At the HSE06-D3(BJ)//r2SCAN+rVV10 with a CCSD(T) cluster correction level, the reaction O-Ti(OEt)3* + H2O → O-Ti(OH)(OEt)2* + EtOH (co-reactant's ligand exchange; following O-H* + Ti(OEt)4 → O-Ti(OEt)3* + EtOH; the grafted Ti is bonded to one O of the surface) on (101) surface of α-cristobalite SiO2 with 4.9 Q³ silanols per nm² (cell area 1.63 nm²) (remark: not checked against measurements) shows an E_ads before reaction (negative = bound) of -0.67 eV, a net energy change from isolated reactants to isolated products of 0.39 eV, a reaction energy from isolated reactants to adsorbed products (before desorption) of -0.59 eV and a desorption energy of the gaseous byproduct of 0.97 eV.